DFT results

Na3BeF5 (I4/mcm) by r²SCAN => electronic contribution to the dielectric constant 1.85, minimum optical vibrational frequency 22 cm^-1, ω_max(Γ) with LO–TO splitting 963 cm^-1
BeW3O7 (P63) by r²SCANh => electronic contribution to the dielectric constant 6.98, wavenumber of the lowest optical phonon at the Γ point 154 cm^-1, ω_max(Γ) with LO–TO splitting 1044 cm^-1
Gd2CuTiO6 (P21/m) by HSE06, on the structure from r²SCAN+U => electronic contribution to the dielectric constant 4.85
Cs2LuGaO4 (P1) by r²SCANh => electronic contribution to the dielectric constant 2.99, wavenumber of the lowest optical phonon at the Γ point 20 cm^-1, ω_max(Γ) with LO–TO splitting 831 cm^-1
KLuW2O8 (C2/c) by r²SCAN => electronic contribution to the dielectric constant 4.14, wavenumber of the lowest optical phonon at the Γ point 62 cm^-1, ω_max(Γ) with LO–TO splitting 944 cm^-1
pyrochlore Y2Ti2O7 by r²SCAN => electronic contribution to the dielectric constant 5.38, wavenumber of the lowest optical phonon at the Γ point 34 cm^-1, ω_max(Γ) with LO–TO splitting 785 cm^-1, mean infrared-active phonon frequency 72 cm^-1, smallest principal static dielectric constant 216.4
Li2AgAuS2 (C2/m) by r²SCANh => electronic contribution to the dielectric constant 5.41, wavenumber of the lowest optical phonon at the Γ point 26 cm^-1, ω_max(Γ) with LO–TO splitting 461 cm^-1
ordered Sr4BeGe0.5Si2.5B2O14 (P2) by r²SCAN => electronic contribution to the dielectric constant 2.89, wavenumber of the lowest optical phonon at the Γ point -129 cm^-1, ω_max(Γ) with LO–TO splitting 1468 cm^-1
Si2O3 (P-62c) by r²SCAN => electronic contribution to the dielectric constant 2.64, wavenumber of the lowest optical phonon at the Γ point -21 cm^-1, ω_max(Γ) with LO–TO splitting 1208 cm^-1
Li2ScAlS4 (C2) by r²SCAN => electronic contribution to the dielectric constant 5.94, wavenumber of the lowest optical phonon at the Γ point 122 cm^-1, ω_max(Γ) with LO–TO splitting 473 cm^-1, mean infrared-active phonon frequency 186 cm^-1
Ag2ZnSnTeS3 (Cm) by r²SCAN => electronic contribution to the dielectric constant 8.04
SrCN2 (Pnnm) by r²SCAN => electronic contribution to the dielectric constant 3.04
Zn10Si9As4P12Te4 (I-4) by r²SCANh => electronic contribution to the dielectric constant 9.40, wavenumber of the lowest optical phonon at the Γ point 70 cm^-1, ω_max(Γ) with LO–TO splitting 492 cm^-1
PuWO6 (R-3) by HSE06, on the structure from r²SCAN+U => electronic contribution to the dielectric constant 6.68
Mg2Zn3Ti5O15 (Cc) by r²SCAN+U => electronic contribution to the dielectric constant 5.13, wavenumber of the lowest optical phonon at the Γ point 88 cm^-1, ω_max(Γ) with LO–TO splitting 805 cm^-1
WMoS8 (Amm2) by r²SCAN => electronic contribution to the dielectric constant 8.15